Task: estimate the PBEsol on HSE06 geometries result for a W dopant on a Hf site complexed with a Mg dopant on a Hf site in m-hafnium oxide (charge -1, spin 1/2, about C1 symmetry, nucleus: Hf with 7 O at 2.04 to 2.24 Å, 3.48 Å from the atom with the most spin).
Answer: net spin on the atom (in its Voronoi cell) 0.004 electrons

Q: What does HSE06 hybrid DFT give for an interstitial vanadium atom complexed with substitutional Au in silicon (charge +2, spin 1, about C2v symmetry, nucleus: Si with 4 Si at 2.35 to 2.42 Å and 1 V at 2.77 Å, 2.77 Å from the atom with the most spin, mean of 4 alike)?
A: The net spin on the atom (in its Voronoi cell) is 0.046 electrons, the net s spin on the atom (in its PAW sphere) is 0.001 electrons, the net p spin on the atom (in its PAW sphere) is 0.017 electrons and the net d spin on the atom (in its PAW sphere) is -0.002 electrons.

Q: What does HSE06 hybrid DFT give for a Cd dopant on a Si site in quartz (silica) in P3_221 (charge -1, spin 1/2, about C1 symmetry, nucleus: Cd with 4 O at 2.03 to 2.40 Å, part of the defect, 2.4 Å from the atom with the most spin)?
A: The net spin on the atom (in its Voronoi cell) is -0.002 electrons, the net s spin on the atom (in its PAW sphere) is -0.001 electrons, the net p spin on the atom (in its PAW sphere) is -0.003 electrons and the net d spin on the atom (in its PAW sphere) is 0.001 electrons.

Task: estimate the HSE06 hybrid DFT result for a vanadium dopant on a Si site complexed with a S dopant on a C site in 4H-silicon carbide (4H polytype, charge +1, spin 1, on the quasi-cubic site of C and the quasi-cubic site of Si, about C3v symmetry, nucleus: Si with 4 C at 1.85 to 1.93 Å, 2.71 Å from the atom with the most spin, mean of 3 alike).
Answer: net spin on the atom (in its Voronoi cell) 0.016 electrons, net s spin on the atom (in its PAW sphere) 0.004 electrons, net p spin on the atom (in its PAW sphere) 0.001 electrons and net d spin on the atom (in its PAW sphere) 0.005 electrons